Calculated properties

crystal  space group  system  theory  remark  result
Cu(hfac)2 adsorbed on Cu(111)  -  hfac: hexafluoroacetylacetonate  r²SCAN+rVV10//rev-vdW-DF2  the same calculation in rev-vdW-DF2 missed its lab check on binding energies  ΔG_ads (harmonic approximation, 200 °C, 10 Pa) -0.73 eV; ΔG_ads (harmonic approximation, 300 °C, 10 Pa) -0.46 eV; ΔG_ads (harmonic approximation, 400 °C, 10 Pa) -0.19 eV
a-SiO2 with 4.1 F/nm²  -  reaction F* + HfCl4 → Cl* + HfFCl3, surface cell area 1.45 nm²  optB88-vdW//r²SCAN+rVV10  not checked against measurements; one patch of a glass that a learned potential made; the slab has a lower form  reaction energy to the adsorbed products, relative to the separated reactants -0.19 eV; reaction energy from the separated reactants to the separated products 0.28 eV; gaseous product desorption energy 0.47 eV
amorphous InGaZnO4  -  In atom (with a share of the trapped electrons; neighbours O at 2.13, 2.16, 2.26, 2.34 and 2.47 Å; nearest metal In at 2.96 Å; 3.86 Å from the defect) at an O vacancy holding one H (charge -1; as H on metal; the missing O was bonded to 3 In; nearest metals In at 1.9 Å, In at 2.0 Å, In at 2.2 Å, Zn at 3.0 Å and In at 3.1 Å)  r2SCAN meta-GGA  a learned potential made the glass; it may ionize in a larger cell; metals trap two of the electrons, and in HSE06 such forms are almost never as stable as charge +1  additional s electron count in the atom's sphere compared with its defect-free value 0.06
zincblende Ge0.5Si0.5  -  ordered approximant  r²SCAN + Boltzmann transport (3- and 4-phonon scattering)  not checked against measurements; the real, disordered material conducts heat much less well  phonon thermal conductivity of the isotopically pure crystal at 300 K 195 W/m-K
4H-SiC  -  Pt-for-Si substitution (Pt_Si), h configuration on the Si sublattice, M(q = 0) = 2 μ_B, M(q = -1) = 3 μ_B  HISS  the spin is unsure; such values missed their lab check  Franck–Condon shift dFC in charge state 0, from the geometry of charge state -1 0.31 eV; Huang–Rhys S of the final charge state 0 after a vertical transition at the geometry of charge state -1 4.4; effective phonon frequency ħΩ for charge state 0 in the 0/-1 configuration coordinate diagram 61 meV; Franck–Condon shift dFC in charge state -1, from the geometry of charge state 0 0.34 eV; Huang–Rhys S of the final charge state -1 after a vertical transition at the geometry of charge state 0 4.6; effective phonon frequency ħΩ for charge state -1 in the 0/-1 configuration coordinate diagram 65 meV
(-1 1 -8)/(7 1 2) asymmetric GB (θ = 65°) of MoSi2 (C11b)  -  -  RPBE  not checked against measurements  specific grain boundary energy 2.04 J/m2
AlN  -  antisite N on the Al sublattice (N_Al), N↑ − N↓ equivalent to 0 μB at q = +2 and 1 μB at q = +1  HISS + one-dimensional multiphonon theory with HSE06 coupling  a lower electronic state was found; the carrier changes its orbital on the way; such values missed their lab check badly, and real capture can be far faster  direct multiphonon-emission cross section for valence-band hole capture at 300 K, q = +1 2.4e-18 cm²
single In adatom on suspended graphene with a 555-777 divacancy (3 pentagons, 3 heptagons)  -  -  RPBE on r²SCAN+rVV10 geometries  not checked against measurements  penetration barrier through the sheet from the landing site 7.57 eV
bare monoclinic HfO2(001)  -  ordered monolayer of the phosphonic acid C18H39O3P (R-PO(OH)2 → RPO3H* + H*, R = octadecyl, H* on a surface anion), 3.79 molecules per nm², 1 per cell  rev-vdW-DF2  this kind of calculation missed its lab check  monolayer thickness d between the uppermost atoms of the uncoated substrate and of the molecules, neglecting H 17.2 Å
the reaction MoBr* + H* → Mo* + HBr* on Mo(110)  -  -  harmonic transition-state theory on optB88-vdW//rev-vdW-DF2  the same calculation in rev-vdW-DF2 missed its lab check on barriers; only an estimate, as no saddle converged  log10 of the forward rate coefficient in s⁻¹ per surface site at 200 °C, for unit coverages of the reactants -10.5; log10 of the forward rate coefficient in s⁻¹ per surface site at 300 °C, for unit coverages of the reactants -6.1; log10 of the forward rate coefficient in s⁻¹ per surface site at 400 °C, for unit coverages of the reactants -3.1
amorphous Ta2O5 with 4.7 OH per nm², carrying the product of O-H* + MoO2Cl2 → O-MoO2Cl* + HCl  -  reaction MoO2Cl* + H2 → MoHO2* + HCl, 1.27 nm² cell, gas at 10 Pa  transition-state theory on ωB97M-V//r²SCAN+rVV10  not checked against measurements; one patch of a glass that a learned potential made; the precursor's own reaction is doubtful; the reference surface relaxed to a lower form; the slab has a lower form  log10 of the site-normalized net reaction rate in s⁻¹ at 150 °C, with competing channels neglected -15.7; log10 of the site-normalized net reaction rate in s⁻¹ at 250 °C, with competing channels neglected -12.3; log10 of the site-normalized net reaction rate in s⁻¹ at 350 °C, with competing channels neglected -10.0; log10 of the site-normalized net reaction rate in s⁻¹ at 450 °C, with competing channels neglected -8.3
Pca2₁ Hf0.5Zr0.5O2 with 6.25% Sc on cation sites, compensated by vacancies on 1.56% of O sites  -  epitaxially strained to the (111) plane of the polar phase at -3% biaxial strain, in its own lowest-energy orientation, single Hf15Zr15Sc2O63 SQS  r²SCAN+rVV10  not checked against measurements  energy relative to the polar orthorhombic Pca2_1 film -1.5 meV per formula unit
gas-phase reaction FeI → Fe + I  -  -  a collision-limit estimate on CCSD(T)//PBE0-D3(BJ)  not checked against measurements; a ground state's spin is unsure; a large T1 diagnostic  log10(k∞,max/s⁻¹) at 200 °C -4.4; log10(k∞,max/s⁻¹) at 300 °C -1.1; log10(k∞,max/s⁻¹) at 400 °C 1.2
0°-aligned InSe bilayer with one layer shifting laterally from AbbA BccB to AbbA CaaC registry  -  εxx = εyy = +2%, atomic planes listed from the bottom, A/B/C for anions and a/b/c for cations  DFT-LDA  the same calculation in r2SCAN+rVV10 missed its lab check  shear DW width (FK model) 3.02 nm
clean Si(100)-p(2×2) with buckled dimers  -  Ta atom (bonded to 5 Cl, and to Si of the surface) of intact adsorbed TaCl5, areal coverage of 0.85 per square nanometer  r²SCAN ΔSCF on r²SCAN+rVV10 geometries  its lab check passed, but had no case like this; partly dissociated, with a bond stretched by over 18%; its calibration, in a metal, may not carry over; at best metastable, as a reacted form is lower; less sure, as electrons probably drifted into a level that the hole pulls down; less sure for a transition metal in a compound  Ta 4f7/2 core-electron binding energy (CEBE) from the adsorbate-free substrate's vacuum level on a scale anchored to one measured line 30.66 eV
gas-phase reaction SiI2(CH3)2 → SiI(CH3)2 + I  -  -  rev-vdW-DF2//PBE0-D3(BJ)  -  ΔH_rxn at 298 K 302.7 kJ mol⁻¹
monoclinic ZrO2(-111) with a bridging hydroxyl coverage of 4.5 OH/nm²  -  reaction O-Zr(NMe2)3* + H2O → O-Zr(NMe2)2(OH)* + HNMe2 (co-reactant's ligand exchange; following O-H* + Zr(NMe2)4 → O-Zr(NMe2)3* + HNMe2; the grafted Zr is bonded to two O of the surface), 1.33 nm² supercell  ωB97M-V//r²SCAN+rVV10  r2SCAN+rVV10 missed its lab check on barriers; a higher saddle may lie on the way; the barrier may be largely the molecule's release from another site  activation barrier relative to the adsorbed state 1.33 eV; transition state energy with respect to the isolated reactants 0.08 eV; Ea,rev (from adsorbed products) 1.08 eV
Si₂Ge≡Ge• centre near the SiO2/relaxed Si0.5Ge0.5(001) interface  -  0.5 Å into the Si0.5Ge0.5 from interface 2, total charge 0, reaction: Ge• + H2 → Ge-H + H  LC-ωPBE  one path at one site in one model; the released atom ends up bonded, not free; the same calculation in HSE06 missed its lab check  barrier for the forward reaction 1.36 eV
WSi2  I4/mmm  free-standing (110) slab, 1.82 nm thick,, 8-layer slab  r2SCAN meta-GGA  not checked against measurements  excess energy with respect to bulk at 0 K 0.225 eV per atom; effective surface energy γ_eff at 0 K (excess energy per nominal area) 2.44 J/m2
Zr3O  R-3c  -  r²SCAN+rVV10//rev-vdW-DF2  not checked against measurements  free energy of formation at 200 °C from solid zirconium and O2 gas at 1 bar, with harmonic phonons -1.431 eV per atom; free energy of formation at 300 °C from solid zirconium and O2 gas at 1 bar, with harmonic phonons -1.403 eV per atom; free energy of formation at 400 °C from solid zirconium and O2 gas at 1 bar, with harmonic phonons -1.375 eV per atom
amorphous SiBCN with 8 at.% H (Si28B24N54C8H10 model)  -  one CO molecule, energetically preferred site in one glass model, centered 2.71 Å from the nearest atom of the unperturbed network, closest approach C–H at 2.39 Å, guest at rest  r²SCAN+rVV10  the glass is a bond-switching model; for the intact gas, which may also react with the glass  net Bader charge on the molecule -0.05 e; bond distance within the molecule 1.141 Å; maximum atomic displacement of the glass 0.06 Å; E_strain (glass) 0.01 eV
reaction Ru(C2H5)Cp(CO)2* + O* → Ru(C2H4)Cp(CO)2* + OH* on Ru(0001) precovered with 5.0 O per nm²  -  supercell area of 1.59 nm²  rev-vdW-DF2  -  length of the breaking C-H bond in the transition state 1.45 Å; r(H···O) of the newly forming bond in the transition structure 1.21 Å; imaginary frequency of the transition state (magnitude, rigid slab) 1317 cm-1; Bader charge on the adsorbate in the transition state (net) -1.33 e; ZPE difference between transition state and initial state -0.18 eV
the Σ37 (750)[001] symmetric tilt grain boundary in bcc W  -  -  RPBE  the same calculation in r2SCAN missed its lab check  interfacial energy of the grain boundary 2.076 J/m2
amorphous hydrogenated silicon nitride (SiN:H) with 20 atomic percent hydrogen (simulation cell Si44N62H26)  -  one NH3 molecule, at one cell's bottleneck, in a ring of 9 Si and 9 N atoms, centred 1.7 Å from the nearest atom of the undisturbed glass, closest contact N to H 1.66 Å, at the transition state  r²SCAN+rVV10  the glass is a bond-switching model; for the intact gas, which may also react with the glass  highest harmonic eigenfrequency of the guest with the glass immobilised 3560 cm-1; 2nd highest harmonic vibrational wavenumber of the guest in the rigid glass 3530 cm-1; ω_harm of the guest (3rd highest mode, fixed host) 3430 cm-1; 4th highest harmonic normal-mode frequency of the gas species with the glass network fixed 1650 cm-1; 5th highest harmonic normal-mode frequency of the gas species with the glass network fixed 1640 cm-1; 6th highest harmonic normal-mode frequency of the gas species with the glass network fixed 1190 cm-1
an O vacancy near the interface of amorphous Al2O3 on β-Ga2O3(-201)  -  0.7 Å into the amorphous Al2O3 from interface 2, at a site bonded to 2 Al + 2 Ga  r2SCAN meta-GGA  one site in one model; a lower structure may be missing; the same calculation in HSE06 missed its lab check  U_eff = E(q+1) + E(q−1) − 2E(q) at q = +1 -0.09 eV
surface decomposition of CH3* to CH2* + H* on the Si termination of TaSi2(10-12)  -  -  r²SCAN+rVV10//rev-vdW-DF2  the same calculation in rev-vdW-DF2 missed its lab check  forward barrier Ea,fwd, referenced to the adsorbed reactant 0.86 eV
gaseous GeH2(OH2)  -  name: aquadihydridogermanium  ωB97M-V//ωB97X-D3(BJ)  -  Ge 4p contribution to the orbital from which the electron is removed in vertical ionisation 58 %; Ge 4s contribution to the orbital from which the electron is removed in vertical ionisation 21 %; H 1s contribution to the orbital from which the electron is removed in vertical ionisation 18 %; r_rms of the orbital vacated on vertical ionisation 1.6 Å
SiHBr3 adsorbed on Si-terminated TiSi(210) (axes b < c < a)  -  -  rev-vdW-DF2  this method missed its lab check; some starts fell apart, so it may be short-lived  adsorption energy E_ads (negative = bound) -1.80 eV; formation energy relative to HBr(g), SiH4(g) and H2(g) -4.09 eV
gaseous Co(NH2)(chd)  -  name: amido(1,3-cyclohexadiene)cobalt  binary-encounter-Bethe (BEB) theory on Hartree-Fock orbitals with an ωB97M-V threshold  not checked against measurements; its ionization threshold is unsure; Hartree-Fock's electronic state may differ from DFT's; a ground state's spin is unsure  total ionization cross section at an incident electron energy of 50 eV 17.4 Å²; total ionization cross section at an incident electron energy of 70 eV 18.7 Å²; total ionization cross section at an incident electron energy of 100 eV 18.6 Å²; total ionization cross section at an incident electron energy of 200 eV 15.3 Å²; total ionization cross section at an incident electron energy of 500 eV 9.35 Å²; total ionization cross section at an incident electron energy of 1000 eV 5.78 Å²
gaseous CHCl  -  name: chloromethylene  PBE0-D3(BJ)//ωB97X-D3(BJ)  a ground state's spin is unsure  IP_vert 9.62 eV; IE_ad 8.99 eV
Pca2_1 Hf0.5Zr0.5O2 (101) slab in vacuum (8 cation layers)  -  c-axis polarization, plane-by-plane Hf/Zr alternation, 1 extra F⁻ on the + surface and as many extra H⁺ on the − surface per 37 Å² cell  HSE06 on r²SCAN+rVV10 geometries  not checked against measurements  specific surface energy (mean of both faces, relative to the crystal and free HF at 0 K) 1.08 J/m2; energy with respect to the bulk monoclinic (P21/c) phase and isolated HF at 0 K 378.0 meV per cation; bulk energy of the parent phase with respect to monoclinic P21/c bulk 66.5 meV per cation; adsorption energy ΔE_ads of HF on the bare slab, normalized per pair of surface charges added (negative if stabilizing) -3.266 eV
GaP  -  C-for-Ga substitution (C_Ga), charge state +1, free-carrier scattering neglected, defect concentration 1 × 10²⁰ cm⁻³  HSE06 (partly with r²SCAN force constants) + T-matrix and Boltzmann transport  the same calculation in r2SCAN missed its lab check on dopants that give free carriers; the defect's scattering is probably a little low  lattice thermal conductivity κL at 200 K 86.0 W/m-K; lattice thermal conductivity κL at 400 K 47.5 W/m-K; lattice thermal conductivity κL at 600 K 33.1 W/m-K